First-principles data

## CoSb$_2$O$_3$Br$_2$, point defect S$_\text{O}$ (site 2 of 2) in a sheet, on 1 of 12 sublattice sites
hybrid DFT (HSE06) results
remark: not the ground state; doubtful
ionisation energy: 6.96 eV

## orthorhombic Te (tellurium) [P2$_1$2$_1$2$_1$], (010)-oriented surface, 4.2-Å-thick slab
WC results
ionisation energy: 4.82 eV
lab value: Te (P3121): ionisation energy = 4.9 eV (photoemission threshold)

## orthorhombic HfO$_2$ (hafnium dioxide) [Pbcn], (100)-oriented surface, 9.8-Å-thick slab
hybrid DFT (HSE06) results
ionisation energy: 8.44 eV

## orthorhombic Cd$_5$S$_2$Te$_3$(100) surface [Imm2], 8.8-Å-thick slab
hybrid DFT (HSE06) results
ionisation energy: 6.08 eV

## trigonal NaTl$_2$CrCl$_6$(10$\bar{1}$0) surface [P$\bar{3}$m1], 6.0-Å-thick slab
DFT (r2SCAN) results
ionisation energy: 6.52 eV

## orthorhombic YWN$_3$(100) surface [Ama2], 7.5-Å-thick slab
r2SCAN+SOC results
ionisation energy: 4.62 eV

## Sn$_3$S$_2$Se$_4$, two-dimensional crystal
hybrid DFT (HSE06) results
ionisation energy: 6.55 eV

## orthorhombic FrCuO$_2$(100) surface [Cmcm], 13.7-Å-thick slab
DFT-PBEsol results
ionisation energy: 3.61 eV

## BaPdS$_2$, slab model of the (110) surface, roughly 11 Å in thickness, outermost Ba sites occupied by Pb
hybrid DFT (HSE06) results
ionisation energy: 5.49 eV

## tetragonal MgCN$_2$ (magnesium carbodiimide) [I$\bar{4}$2d], (110)-oriented surface, 6.3-Å-thick slab
hybrid DFT (HSE06) results
ionisation energy: 7.31 eV

## LiInSe2 [R-3m], (10-10) surface, 5.6 Å film
HSEsol results
ionisation energy: 5.30 eV

## IrSF [P3m1], sheet, 2 layers
rVV10 results
remark: doubtful
ionisation energy: 4.87 eV

## Cs2PoI6 [Fm-3m], (111) surface, 6.8 Å film
r2SCAN+rVV10 results
ionisation energy: 6.11 eV

## Ba2SrCl6 [Immm], (100) surface, 10.1 Å film
MS-PBEl results
ionisation energy: 6.32 eV

## hexagonal FrYO$_2$(11$\bar{2}$0) surface [P6$_3$/mmc], 8.9-Å-thick slab
r2SCAN+D3(BJ) results
ionisation energy: 2.77 eV

## monoclinic InBiS [C2/m], two-dimensional crystal, 5 layers thick
r2SCAN+D3(BJ) results
ionisation energy: 4.88 eV

## hexagonal Y$_2$CS(11$\bar{2}$0) surface [P6$_3$/mmc], 9.2-Å-thick slab
hybrid DFT (HSE06) results
ionisation energy: 3.57 eV

## monoclinic Sn$_2$SSe$_3$ [P2/m], two-dimensional crystal, 2 layers thick
hybrid DFT (HSE06) results
ionisation energy: 6.56 eV

## CdZn4Se4Te [Imm2], (010) surface, 6.2 Å film
hybrid DFT (HSE06) results
ionisation energy: 5.46 eV

## rhombohedral InAl$_3$Sb$_4$(11$\bar{2}$0) surface [R3m], 6.6-Å-thick slab
hybrid DFT (HSE06) results
ionisation energy: 5.22 eV

## rhombohedral InGaF$_6$(11$\bar{2}$0) surface [R$\bar{3}$], 5.2-Å-thick slab
DFT-PBEsol results
ionisation energy: 9.83 eV

## rhombohedral Cd$_4$ZnSTe$_4$(11$\bar{2}$0) surface [R3m], 4.4-Å-thick slab
hybrid DFT (HSE06) results
ionisation energy: 6.00 eV

## rhombohedral MnPt$_3$O$_8$ [R$\bar{3}$m], two-dimensional crystal, 2 layers thick
r2SCAN+rVV10 results
remark: not the ground state
ionisation energy: 7.47 eV

## tetragonal GaAl$_4$N$_5$(100) surface [I$\bar{4}$], 3.5-Å-thick slab
PBEsol+D3(BJ) results
ionisation energy: 5.54 eV